[DFT-r2SCAN] Y4Sb3O (space group C2/m): E_form = -1.56 eV atom⁻¹
[DFT-r2SCAN] trigonal Nb4CuC3Bi (space group P3m1, #156): E_form = -0.37 eV atom⁻¹
[DFT-r2SCAN] tetragonal Pd8Zr33N30 (space group I4/mmm, #139): E_form = -1.71 eV atom⁻¹
[DFT-r2SCAN] cubic CsUO3 (space group Pm-3m, #221): E_form = -3.11 eV atom⁻¹
[DFT-r2SCAN] LiEu2YS4 (space group Pnma): E_form = -2.25 eV atom⁻¹
[r2SCAN+U+rVV10] rhombohedral V2W3O14 (space group R-3m, #166): E_form = -2.16 eV atom⁻¹
[DFT-r2SCAN] orthorhombic Tm2BeO4 (space group Pnma, #62): E_form = -3.68 eV atom⁻¹
[r2SCAN+U] V4O9 (space group C2/m): E_form = -2.37 eV atom⁻¹
[DFT-r2SCAN] rhombohedral LiTaO2 (space group R-3m, #166): E_form = -2.56 eV atom⁻¹
[DFT-r2SCAN] rhombohedral NaY2F7 (space group R-3m, #166): E_form = -4.14 eV atom⁻¹
[DFT-r2SCAN] rhombohedral ScTi2N2 (space group R-3m, #166): E_form = -1.70 eV atom⁻¹
[r2SCAN+rVV10] rhombohedral MgAl2TeSeS2 (space group R3m, #160): E_form = -1.15 eV atom⁻¹
[r2SCAN+rVV10] Na2ThI4Cl2 (space group P42/mnm): E_form = -1.69 eV atom⁻¹
[DFT-r2SCAN] CrB-type YSi (space group Cmcm, #63): E_form = -0.90 eV atom⁻¹ [expt.: formation enthalpy = -135 kJ/mol (298 K)]
[vdW-DF-cx] LiSmSi (space group P-62m): E_form = -0.58 eV atom⁻¹
[r2SCAN+rVV10] rhombohedral Ge2P2Se6 (space group R-3, #148): E_form = -0.15 eV atom⁻¹
[DFT-r2SCAN] tetragonal Mg6ScZr5N12 (space group I-4m2, #119): E_form = -1.54 eV atom⁻¹
[DFT-r2SCAN] orthorhombic VCrB8 (space group Pmmm, #47): E_form = -0.29 eV atom⁻¹
[r2SCAN+rVV10] orthorhombic YBiO4 (space group Cmmm, #65): E_form = -2.21 eV atom⁻¹
[DFT-r2SCAN] tetragonal Co4Pt20BP3 (space group P4/mmm, #123): E_form = -0.26 eV atom⁻¹
[r2SCAN+D4] stibioclaudetite (SbAsO3) (space group P21/c): E_form = -1.38 eV atom⁻¹
[r2SCAN+U] triclinic Ba4Ni4SiO3(PO4)(P2O7)3 (space group P1, #1): E_form = -2.59 eV atom⁻¹
[DFT-HSE06] GeSiS4 (space group I-4): E_form = -0.55 eV atom⁻¹
[r2SCANh] trigonal BaMg2Bi2 (space group P-3m1, #164): E_form = -0.84 eV atom⁻¹
[DFT-PBEsol] double perovskite Sr2YNbO6: E_form = -3.19 eV atom⁻¹
[r2SCAN+U] orthorhombic CuTa12Mo11O48 (space group Cmmm, #65): E_form = -2.65 eV atom⁻¹
[DFT-r2SCAN] Cs3Ga3Te2S4 (space group C2/c): E_form = -1.11 eV atom⁻¹
[DFT-r2SCAN] cubic Y3BiS6 (space group Ia-3, #206): E_form = -1.90 eV atom⁻¹
[DFT-r2SCAN] Zn2SiO4-V: E_form = -2.18 eV atom⁻¹ [expt.: Zn2SiO4 (R-3): formation enthalpy = -1644 kJ/mol]
[DFT-r2SCAN] rhombohedral Ga3O3(PO4) (space group R3m, #160): E_form = -2.21 eV atom⁻¹
[HSE06+D3] GaSbO3 (space group Pnma): E_form = -1.51 eV atom⁻¹
[DFT-r2SCAN] tetragonal YPt5Si (space group P4/mmm, #123): E_form = -0.98 eV atom⁻¹